Computed values

Q: What does SevenNet-l3i5 (machine-learned potential) give for Y2AuO4 [I4/mmm, #139]?
A: The elastic constant C44 is 4.39 GPa.

As measured, MgO (Fm-3m) has a formation enthalpy of -612 kJ/mol (298 K).
Q: What does optB88-vdW give for magnesium oxide (MgO) [Fm-3m, #225]?
A: The formation energy is -3.10 eV per atom.

Task: estimate the PET-MAD-S 1.6 (machine-learned potential) result for wurtzite SiGe [P63mc].
Answer: energy relative to the Cm structure 25.21 meV/atom

Q: What does PBEsol give for GeSc2Te4 [I-4m2] (+1.6% biaxial strain in the (001) plane)?
A: The volume is 28.8 Å³ per atom.

Task: estimate the PBE+D3(BJ) result for ordered GaTe0.5Se0.5 [P-6m2, #187] (at 4 gigapascals).
Answer: change in volume -9.412 %

Q: What does r2SCAN give for Hf2Zr3NbN6 [P3m1] (+1.2% shear strain between [1-100] and [0001])?
A: The density of states within about 0.4 eV of the Fermi level is 0.269 states/eV per atom.

Task: estimate the PBEsol result for cadmium hafnate (CdHfO3) [R32, #155].
Answer: volume 13.0 Å³ per atom

Q: What does PET-OMat-S (machine-learned potential) give for quartz (silica) [P3121, #152] ((0001) biaxial strain, ε = -3%)?
A: The energy relative to the unstrained cell is 7.379 meV/atom and the mean in-plane stress, positive in tension is -3.015 GPa.